HSE06 hybrid DFT gives Hf on Al's site next to interstitial H in α-Al2O3 [R-3c] (charge +1, spin 1/2, about C1 symmetry, nucleus: O with 3 Al at 1.86 to 1.99 Å, 1 Hf at 2.00 Å and 1 H at 2.10 Å, 2.1 Å from the atom with the most spin, mean of 2 alike) (remark: this charge is never the stable one) a principal component of A(¹⁷O) with the smallest absolute value of -1.60 MHz, a ¹⁷O principal hyperfine coupling constant (middle by magnitude) of -1.73 MHz, a largest-magnitude principal value of the ¹⁷O hyperfine tensor of -24.9 MHz and a core-polarisation term of the isotropic ¹⁷O HFCC of 5.75 MHz.